Computed values

| compound | symmetry | case | functional | remark | result |
|---|---|---|---|---|---|
| half-Heusler YNiSb | - | (001) biaxial strain, ε_∥ = -3.6%, ε_⊥ = 0 | DFT-PBEsol | - | elastic strain energy 48.14 meV per atom; mean in-plane stress σ_∥ (positive = tensile) -11.30 GPa |
| GaAl5P5As | Cm | under biaxial strain of +1% in the (001) plane | DFT (r2SCAN) | - | elastic strain energy 2.427 meV per atom; mean in-plane stress σ_∥ (positive = tensile) 1.842 GPa |
| CaZrPbO5 | P-1 | +2.4% strain along the [100] axis, no transverse cell relaxation | DFT (r2SCAN) | - | elastic strain energy 5.262 meV per atom; uniaxial stress (tension positive) 4.832 GPa |
| BSe | R-3m | under biaxial strain of -2% in the (0001) plane | r²SCAN+D3(BJ) | - | elastic strain energy 12.38 meV per atom; mean in-plane stress σ_∥ (positive = tensile) -6.333 GPa |
| CdSnO3 | P21/m | -2.25% strain along the [010] axis, no transverse cell relaxation | r²SCAN+D3(BJ) | - | elastic strain energy 5.241 meV per atom; uniaxial stress (tension positive) -5.136 GPa |
| Hg5SSeTe3 | R3m | +1% [0001] uniaxial strain | DFT (r2SCAN) | - | elastic strain energy 0.552 meV per atom; uniaxial stress (tension positive) 0.550 GPa |
| Ga4B2As3Sb3 | P3m1 | under biaxial strain of +0.5% in the (0001) plane | B1WC | - | elastic strain energy 0.434 meV per atom; mean in-plane stress σ_∥ (positive = tensile) 0.750 GPa |
| 2H-ZnSe | - | +0.5% [11-20] uniaxial strain | rMS-RPBEl | - | elastic strain energy 0.193 meV per atom; uniaxial stress (tension positive) 0.374 GPa |
| In2Al2SbAs3 | P-4m2 | +1.5% strain along the [001] axis, no transverse cell relaxation | MACE-MPA-0 (machine-learned potential) | - | elastic strain energy 1.589 meV per atom; uniaxial stress (tension positive) 1.228 GPa |
| NiAs-type MgSe | P63/mmc | -0.75% biaxial strain in the (0001) plane | PET-OMAD-S+D3(BJ) (machine-learned potential) | - | elastic strain energy 1.010 meV per atom; mean in-plane stress σ_∥ (positive = tensile) -1.119 GPa |
| AlB2-type VB2 | - | +3% shear deformation between [0001] and [1-100] | PET-MAD-S 1.6 (machine-learned potential) | - | elastic strain energy 4.550 meV per atom; shear component of the stress tensor 6.417 GPa |
| MgZrIrIn | F-43m | -1.5% biaxial strain in the (001) plane | DFT (r2SCAN) | - | elastic strain energy 2.779 meV per atom; mean in-plane stress σ_∥ (positive = tensile) -1.623 GPa |
| Sr4HfPbO8 | P2/m | +6.75% shear deformation between [001] and [010] | MS-B86bl | - | elastic strain energy 13.16 meV per atom; shear component of the stress tensor 3.962 GPa |
| Hg2Zn3S5 | R3m | +2% [11-20] uniaxial strain | Stillinger-Weber (force field) | - | elastic strain energy 2.375 meV per atom; uniaxial stress (tension positive) 1.771 GPa |
| Bi4SeTe5 | R-3m | +1.6% strain along the [1-100] axis, no transverse cell relaxation | GFN1-xTB (tight binding) | - | elastic strain energy 1.933 meV per atom; uniaxial stress (tension positive) 1.246 GPa |
| wurtz-kesterite Cu2ZnSiS4 | - | -2% [100] uniaxial strain | PET-OMat-S (machine-learned potential) | - | elastic strain energy 3.257 meV per atom; uniaxial stress (tension positive) -2.827 GPa |
| InGaAl2P4 | P-42m | +2.4% strain along the [001] axis, no transverse cell relaxation | DFT (r2SCAN) | - | elastic strain energy 4.715 meV per atom; uniaxial stress (tension positive) 2.937 GPa |
| MgLi2SiTe4 | I-42m | -1% [100] uniaxial strain | r²SCAN+SOC | - | elastic strain energy 0.213 meV per atom; uniaxial stress (tension positive) -0.221 GPa |
| ScBi2SbS6 | P1 | -1.2% [001] uniaxial strain | DFT (r2SCAN) | - | elastic strain energy 0.540 meV per atom; uniaxial stress (tension positive) -0.564 GPa |
| Ta2PtPd | Cmmm | (001) biaxial strain, ε_∥ = +1.5%, ε_⊥ = 0 | LAK | doubtful | elastic strain energy 11.80 meV per atom |
| rhombohedral Al4C3 | R-3m | -1% biaxial strain in the (10-10) plane | DFT (r2SCAN) | - | elastic strain energy 2.796 meV per atom; mean in-plane stress σ_∥ (positive = tensile) -3.956 GPa |
| CsAcTeSe | R3m | +0.5% uniaxial strain along [11-20] | MACE-MPA-0 (machine-learned potential) | - | elastic strain energy 0.138 meV per atom; uniaxial stress (tension positive) 0.203 GPa |
| KNaTiF6 | P312 | under biaxial strain of +1% in the (10-10) plane | DFT-PBEsol | - | elastic strain energy 0.350 meV per atom; mean in-plane stress σ_∥ (positive = tensile) 0.333 GPa |
| Li2HfCl6 | R-3 | -2% uniaxial strain along [11-20] | rVV10 | - | elastic strain energy 1.274 meV per atom; uniaxial stress (tension positive) -0.928 GPa |